Computed values

- Pt3P2 [P6/mmm], (11-20) surface: r²SCAN work function 5.3 eV
- Au2ScY [Fm-3m]: r²SCAN+rVV10 calculated band gap 0.0 eV
- 20-µm-thick wurtzite BAs drift layer doped at 3.7×10¹⁵ cm⁻³: PBE bands corrected to HSE06 with PBE electron-phonon scattering, in an energy-diffusion equation field at which electrons ionise 10⁴ times per cm 1.00 MV/cm
- Cl2S2Ta [C2/m]: r²SCAN+rVV10 volume 21 Å³ per atom
- BaIr2Sn2 [P4/nmm], (101)-oriented surface: GGA-PBE surface energy 0.8 J/m²
- HfO2: polar orthorhombic HfO2 with 1 La and 2 O added, and 1 Hf removed, in charge state −1, structure c44312: PBEsol energy from the start 0.24 eV
- CsLiMoO4 [F-43m]: r²SCAN formation energy -2.3 eV per atom
- AlLi3S4Sr [I222]: r²SCAN+rVV10 calculated least direct gap 4.15 eV